First-principles data

| compound | symmetry | case | theory | remark | calculated band gap [eV] |
|---|---|---|---|---|---|
| MoCr4 | I4/m | (100) surface, 9.7 Å film | DFT-LDA | - | 0.00 |
| trigonal SrFeO6I | P312 | - | HISS | not the ground state | 4.14 |